Calculated properties

With r²SCAN+rVV10, we obtain for C6H6As2Cl4N2 (P-1) an electron effective mass along a direction 5° from [11−1] of 0.76 m0, a m_e* (27° from [100]) of 2.3 m0 and an electron effective mass along a direction 7° from [011] of 4.0 m0. Calculations on C3H9AlO9 (R-3) with r²SCAN+rVV10 yield a m_e* (∥ ab) of 7.3 m0 and an electron effective mass along the c axis of 3.9 m0. With r²SCAN+rVV10, we obtain for C10H12N4O (P2/c) an electron effective mass along the b axis of 1.5 m0, an electron effective mass along the c axis of 2.1 m0 and an electron effective mass perpendicular to the bc plane of 5.7 m0. With r²SCAN, we obtain for LiMnS2 (Pnnm) an electron effective mass along the c axis of 0.60 m0, an electron effective mass along the b axis of 4.3 m0 and an effective mass of electrons along the crystallographic a axis of 6.7 m0.